GaUCl₅ (No. 15) was studied in r2SCAN+U shifted to the HSE06 gap, where its n∞ equals 1.81, its high-frequency dielectric constant ε∞ equals 3.28, its real refractive index (589 nm) equals 1.86, its long-wavelength birefringence equals 0.102, its Δn(589 nm) equals 0.120 and its Vd equals 19.
Au₃AlBi₂ (No. 6) was studied in r²SCAN, where its EFG Vzz (Al) equals 1.97 ×10²¹ V/m², its electric field gradient asymmetry η at the aluminum nucleus equals 0.01, its magnitude of CQ(Al) equals 6.98 MHz and its position of the highest-frequency peak in the aluminum NQR spectrum equals 2.09 MHz.
Within r²SCAN, La₄ScAg₃ (No. 47) is found to have an EFG Vzz (Sc) of -2.64 ×10²¹ V/m², an electric field gradient asymmetry η at the scandium nucleus of 0.42, a magnitude of CQ(Sc) of 14.1 MHz and a position of the highest-frequency peak in the scandium NQR spectrum of 2.96 MHz.
Within r2SCAN+rVV10, C14H6K2O18Tb2 (P-1) is found to have an EFG Vzz (K) of 1.99 ×10²¹ V/m², an electric field gradient asymmetry η at the potassium nucleus of 0.76, a magnitude of CQ(K) of 2.91 MHz and a position of the highest-frequency peak in the potassium NQR spectrum of 1.58 MHz.